According to PBEsol, orthorhombic BaMgS2 in Pmmn has a calculated smallest valence-to-conduction band gap at the same k-point of 2.178 eV.
At the r2SCAN level, Co-site Fe (11-fold site) in hexagonal CaCo6As4 in P-6m2 (sublattice concentration 1/18) (remark: doubtful: the cells may be in different spin or electronic states, so their differences needn't come from the stated change) shows an energy of substitution of -0.6 eV.
At the HSE06 level, the (010) surface of Mg2LaPt in Cmcm (5.2 Å film) (remark: doubtful) shows a density of electronic states g(E) within roughly 0.2 eV on either side of the Fermi level of 0.581 states/eV per atom.
At the PBEsol level, a neutral Ga vacancy defect in tetragonal VCuGa2 in P4/mmm (32-atom supercell, referenced to the pure elements) (remark: doubtful) shows an E_f of 1.8 eV.